Computed values

S substituting for Si at the coincidence interface of C54 TiSi2(001) with Si-terminated 3C-SiC(111), one solute atom per 0.59 nm², matched at 3:7 surface cells, rotated by 10.7°, SiC strained by 1.6% and 1%, with a the shortest axis and c the longest; DFT-r2SCAN (remark: not checked against measurements; an idealized interface, with no sites tried inside the SiC); free-surface segregation energy from a substitutional site in bulk TiSi2 (negative if bound) (solute on the TiSi2 fracture surface) -1.70 eV
gas-phase negative ion formation via e⁻ + HNCO → NCO⁻ + H, parent molecule: isocyanic acid; B2GP-PLYP-D3(BJ)//ωB97X-D3(BJ) (remark: not checked against measurements); thermochemical threshold energy at 0 K 1.13 eV
amorphous MoO3 surface bearing 4.1 OH groups per square nanometer, a model of the native oxide on Mo metal, reaction C3H9Si* + H2O → C3H10OSi + H* at a full inhibitor layer of (dimethylamino)trimethylsilane (bound by SiMe3(NMe2) + H* → SiC3H9* + C2H7N; 2.7 per nm²), slab cell with a surface area of 1.46 nm²; HSE06-D3(BJ)//r²SCAN+rVV10 (remark: r2SCAN+rVV10 missed its lab check on layers' densities and losses; one patch of a glass that a learned potential made); reaction energy (from the separated reactants to the adsorbed products) -0.22 eV; reaction energy (from the separated reactants to the separated products) 0.59 eV; desorption energy of the gaseous product 0.82 eV
the reaction Mo((CH3)3CN)2(N(CH3)2)2(g) + 4 SiH3Cl(g) → MoSi2(s) + (CH3)3CNH2(g) + CH3C(CH2)CH3(g) + 2 CH3NCH2(g) + 2 SiCl2(g) + 5 H2(g) + NH3(g); ωB97M-V with measured sublimation enthalpies and rev-vdW-DF2's formation energy of the solid (remark: this method missed its lab check); reaction enthalpy at 298 K 0.90 eV
gas-phase dissociation Sn(tBu)(NMe2)2⁺ → Sn(tBu)(NMe2) + NMe2⁺; ωB97M-V//ωB97X-D3(BJ) (remark: not checked against measurements; a ground state's spin is unsure; the ion is taken intact, though it has a lower isomer); dissociation energy at 0 K 4.07 eV
organosilica glass (SiCOH) with equimolar CH3 and Si (model composition Si22C22O33H66), one Xe atom, single-cell bottleneck, center-to-nearest-atom distance 1.53 Å in the pristine glass, closest approach 2.87 Å between Xe and H; transition-state theory on r²SCAN+rVV10 (remark: not checked against measurements; the glass is a bond-switching model; what the saddle joins is unconfirmed; one of the path's saddles is unconfirmed, so the barrier may be too low; a lower path may be missing; the top is approximate, as no saddle converged; uncertain by an order of magnitude or more; a real film may be far more permeable); log10 of the permeability in mol/(m s Pa) (that cell's, dilute gas, 25 °C) -21.0; log10 of the permeability in mol/(m s Pa) (that cell's, dilute gas, 200 °C) -18.5; log10 of the permeability in mol/(m s Pa) (that cell's, dilute gas, 400 °C) -17.1
amorphous Ga-Zn-O with Ga:Zn = 2:1, O atom (neighbours Ga at 1.88 Å (which has 4 O), Ga at 1.91 Å (4 O), Ga at 1.93 Å (3 O); 2.57 Å from the defect) at an O vacancy (charge +1; the missing O was bonded to 2 Ga and 1 Zn; nearest metals Zn at 1.9 Å, Ga at 1.9 Å, Ga at 2.5 Å, Ga at 3.1 Å and Ga at 3.2 Å); HSE06 on r²SCAN geometries (remark: not checked against measurements; a learned potential made the glass; this form is never the stable one in HSE06); isotropic ¹⁷O hyperfine coupling -120 MHz; principal ¹⁷O hyperfine value (smallest in size) -107 MHz; principal ¹⁷O hyperfine value (middle in size) -108 MHz; principal ¹⁷O hyperfine value (largest in size) -147 MHz
initially clean AlN(10-10) with 9.7 adsorbed HBr molecules per nm², A = 0.93 nm² per surface cell; r²SCAN+rVV10 (remark: a rebuilt layer, which a real surface needn't reach; from a provisional projection); mean Br-Al ICOHP (added Br bonded to 1 Al) -6.66 eV; mean Br-Al bond order ICOBI (added Br bonded to 1 Al) 0.90
Al vacancy on Al/Au-terminated fluorite AuAl2(110), non-reconstructed surface; RPBE + transition-state theory with r²SCAN vibrations (remark: the same calculation in r2SCAN missed its lab check on pure metals' adatoms; this ideal face wouldn't be stable in equilibrium); log10 of the defect's own diffusion coefficient in cm²/s at 300 °C (along [-110]) -5.2; log10 of the surface mass-transport diffusivity δD in cm³/s at 100 °C (along [-110], stoichiometric crystal) -20.6; log10 of the surface mass-transport diffusivity δD in cm³/s at 300 °C (along [-110], stoichiometric crystal) -17.1; log10 of the surface mass-transport diffusivity δD in cm³/s at 400 °C (along [-110], stoichiometric crystal) -16.1
Si(111)-2×2 with adatoms, otherwise clean, reaction H* + H* → H2(g) (recombinative desorption) at an adatom and the nearest rest atom (Si-H and Ge-H), lateral cell area of 1.54 nm²; transition-state theory on rev-vdW-DF2//r²SCAN+rVV10 (remark: r2SCAN+rVV10 missed its lab check on barriers); log10 of the rate constant of crossing the barrier in s⁻¹ (400 °C) 0.6; log10 of the rate constant of crossing the barrier in s⁻¹ (600 °C) 3.6; log10 of the rate constant of crossing the barrier in s⁻¹ (800 °C) 5.4; log10 of the rate constant of crossing the barrier in s⁻¹ (1000 °C) 6.7
interstitial N2 molecule in a-InZnO with In:Zn = 1:1, at a site beside a void where it rests at charge 0 as an N2 molecule, with N bonded to In at 2.34 Å, and N bonded to In at 2.52 Å, Fermi level at the conduction band minimum, against N2 gas; HSE06 (relaxed in HSE06) (remark: a learned potential made the glass; not checked against measurements; without dispersion; one site in one model); formation energy (charge 0) 1.96 eV
TaCoSi (tantalum cobalt silicide) (space group Pnma), r2SCAN-optimized geometry with lattice parameters b < a < c; DFT-HSE06; ballistic conductance per area (across the (111) plane) 0.155 ×10¹⁵ S/m²
amorphous In-Ga-Zn oxide (In:Ga:Zn = 1:3:6), Zn atom (bonded to 4 O; to 5 O without the defect; 3.19 Å from the defect) at interstitial H (charge -1; as H on metal; nearest metals Ga at 1.6 Å, Zn at 2.0 Å, Zn at 2.1 Å, Zn at 3.2 Å and Zn at 3.3 Å); HSE06 on r²SCAN geometries (remark: such values missed their lab check; a learned potential made the glass; usually not the lowest form at this charge); quadrupole coupling C_Q of ⁶⁷Zn -19.2 MHz
β-Ga2O3, C_O, 4-fold Ga-coordinated O site, mean distance 2.01 Å, total magnetic moment 1 μB for q = -1 and 0 μB for q = -2, metastable configuration for q = -1; DD-r²SCAN (remark: such values missed their lab check); vertical emission energy if radiative (electron capture at charge -1) 0.18 eV; vertical photoionization energy (electron release from charge -2) 2.55 eV
LaAlO3 glass, reaction La-O + HF → La-F + H-O of one molecule with one La-O bond, for cleavage of one typical La–O bond of length 2.59 Å, La center bound to 7 O, departing O bound to 1 Al and 3 La, angles at O of 92°, 99° and 102° to the bond; rev-vdW-DF2 on r²SCAN+rVV10 geometries (remark: the same calculation in r2SCAN+rVV10 missed its lab check on reaction energies; a learned potential made the glass; other bonds change too; the search is unsure in glasses with a metal; the molecule falls apart with no barrier); reaction energy (from the free gas and the empty glass, negative if favourable) -0.44 eV
beta-Si3N4, N_Si, charge -1, atom: Si with 4 N at 1.63 to 1.78 Å, 2.9 Å from the defect; DFT-r2SCAN; Bader charge of Si (ground state) 3.07 e; change in the Bader charge of Si (from the perfect crystal) -0.01 e
α-cristobalite SiO2 (101) with silanol number αOH = 4.9 nm⁻² (single silanols), Hf atom (in Cl2HHfO2; bonded to 2 O and 2 Cl, and to 2 O of the surface) of the adsorbed product of the step O-HfCl3* + H2O2 → O-HfCl2(OOH)* + HCl (earlier: HfCl4 binds at O-H and loses Cl as HCl), at a coverage of 0.61/nm²; PBEsol ΔSCF on r²SCAN+rVV10 geometries (remark: not checked against measurements; the product may have lower forms; less sure for a transition metal in a compound); core-level Hf 4f7/2 binding-energy shift (relative to Hf bonded to 4 Cl in gaseous HfCl4) -1.10 eV
Ta4N5 (tantalum nitride) (space group I4/m), r²SCAN geometry; r²SCAN + SOC; ballistic conductance per area (across the (001) plane) 0.749 ×10¹⁵ S/m²; ballistic conductance per area (across the (100) plane) 0.242 ×10¹⁵ S/m²; ballistic conductance per area (across the (110) plane) 0.250 ×10¹⁵ S/m²; ballistic conductance per area (across the (101) plane) 0.680 ×10¹⁵ S/m²; ballistic conductance per area (across the (111) plane) 0.629 ×10¹⁵ S/m²
porous OSG (SiCOH) with CH3/Si = 2/3 (Si27C18O45H54 cell), reaction Si-CH3 + H2O → Si-OH + CH4 of one molecule with one Si-CH3 bond, attack at the Si of one SiO3C1 unit, 1.84 Å bond picked for low saddle-point energy, leaving C attached to 3 H and 1 Si at 110°, 111° and 111° to this bond; transition-state theory on r²SCAN+rVV10 (remark: not checked against measurements; the glass is a bond-switching model; may be several orders of magnitude too high; includes a lasting rearrangement of the glass; no tunnelling or back reaction); log10 of the rate per bond in s⁻¹ (in equilibrium with the gas at 1 bar, 25 °C) -20.6
gas-phase dissociative ionization e⁻ + SnMeF2 → SnMeF + F⁺ + 2 e⁻; PBE0-D3(BJ)//ωB97X-D3(BJ) (remark: not checked against measurements); thermochemical threshold energy at 0 K 20.97 eV
wurtzite GaN with Sc on 50% of the cation sites, with the dopants filling whole columns along c, stress-free, Ga24Sc24N48 cell; r²SCAN+rVV10 (remark: this method missed its lab check); optical permittivity perpendicular to c 5.89; optical permittivity along c 6.02
bare monoclinic-phase ZrO2 (-111) substrate, surface O atom (bonded to 2 Zr, and to Si of the adsorbate; 0.1 Å above the adsorbate-free surface's top heavy atom) beside reacted Si2H6 (split into SiH3 (on O) and SiH3 (on Zr)), at a coverage of 0.75/nm²; r²SCAN on r²SCAN+rVV10 geometries (remark: other products may be lower); Bader charge of O (ground state) -1.52 e; Bader charge of O (with the core hole, counting its charge) -0.90 e
adsorbate-free (111) surface of CoSi2 with Si/Co/Si as its top three atomic layers, C atom (bonded to 3 H and O) of intact adsorbed SiMe3(OMe), at a coverage of 0.91/nm²; RPBE ΔSCF on r²SCAN+rVV10 geometries (remark: its lab check passed, but had no case like this); core-level C 1s binding energy (from the Fermi level, calibrated to one measured line) 286.31 eV
ZnInGaO4 (zinc indium gallium oxide) (space group R3m), Fe_In, RTA at 300 K, ordered configuration, 1×10²⁰ cm⁻³ defects in the +2 charge state with 3 unpaired electrons each, without scattering by free carriers; HSE06 (partly with r²SCAN force constants) + T-matrix and Boltzmann transport (remark: the same calculation in r2SCAN missed its lab check on dopants that give free carriers; the defect's scattering is probably a little low; leaves out scattering by the defect's spin or reorientation; the change in the bonds probably reaches beyond the atoms calculated; the real, disordered material conducts heat much less well); phonon frequency (below which 50% of the heat is carried) 1.5 THz; phonon mean free path (below which 50% of the heat is carried) 240 nm